Calculated properties

[isotropic Eliashberg theory in PBEsol] LaPd (Cmcm): isotropic Eliashberg Tc = 0.2 K
[isotropic Eliashberg theory in PBEsol] Nb5W intermetallic (Cmmm): isotropic Eliashberg Tc = 7.8 K
[isotropic Eliashberg theory in PBEsol] ZrCu2Zn intermetallic (Fm-3m): isotropic Eliashberg Tc = 0.0 K
[isotropic Eliashberg theory in PBEsol] yttrium thorium hydride (YThH6) (Pm-3): isotropic Eliashberg Tc = 0.0 K
[isotropic Eliashberg theory in PBEsol] Li5Bi6 intermetallic (Immm): isotropic Eliashberg Tc = 2.2 K
[isotropic Eliashberg theory in PBEsol] Pb6Sn intermetallic (R-3m): isotropic Eliashberg Tc = 5.0 K
[isotropic Eliashberg theory in PBEsol] YRhSn2 (Cmcm): isotropic Eliashberg Tc = 0.7 K
[isotropic Eliashberg theory in r2SCAN] Nb4CoCu (P4/mcc): isotropic Eliashberg Tc = 9.0 K
[isotropic Eliashberg theory in r2SCAN] strontium cadmium silicide (SrCd2Si2) (I4/mmm): isotropic Eliashberg Tc = 0.1 K
[isotropic Eliashberg theory in PBEsol] L11 PtAg (R-3m): isotropic Eliashberg Tc = 0.0 K
[isotropic Eliashberg theory in r2SCAN] TiNb2 (P-3m1): isotropic Eliashberg Tc = 18.2 K [experiment: TiNb2 (Im-3m): superconducting temperature 9.3 K]
[isotropic Eliashberg theory in r2SCAN] ZrReTc intermetallic (Imma): isotropic Eliashberg Tc = 17.3 K
[isotropic Eliashberg theory in PBEsol] Pt2HfAl intermetallic (P6_3/mmc): isotropic Eliashberg Tc = 0.0 K
[isotropic Eliashberg theory in PBEsol] LuBC (Cmcm): isotropic Eliashberg Tc = 0.0 K
[isotropic Eliashberg theory in PBEsol] B2 ScCu: isotropic Eliashberg Tc = 0.4 K [experiment: superconducting temperature 0.47 K (CsCl type)]
[isotropic Eliashberg theory in PBEsol] barium carbide (BaC) (C2/m): isotropic Eliashberg Tc = 0.0 K
[isotropic Eliashberg theory in PBEsol] NaInPb6 intermetallic (P-6m2): isotropic Eliashberg Tc = 3.8 K
[isotropic Eliashberg theory in PBEsol] La2Cu2Cd intermetallic (P4/mbm): isotropic Eliashberg Tc = 2.3 K
[isotropic Eliashberg theory in r2SCAN] RhBe3 intermetallic (P-3m1): isotropic Eliashberg Tc = 2.2 K
[isotropic Eliashberg theory in PBEsol] Li2AgAl intermetallic (F-43m): isotropic Eliashberg Tc = 0.0 K
[isotropic Eliashberg theory in PBEsol] Heusler ScPd2In (Fm-3m): isotropic Eliashberg Tc = 0.4 K
[isotropic Eliashberg theory in PBEsol] Li4TiAl2 intermetallic (I4/mmm): isotropic Eliashberg Tc = 0.0 K
[isotropic Eliashberg theory in PBEsol] LaNiPt4 intermetallic (P-6m2): isotropic Eliashberg Tc = 0.2 K
[isotropic Eliashberg theory in PBEsol] indium selenide (In3Se4) (R-3m): isotropic Eliashberg Tc = 0.3 K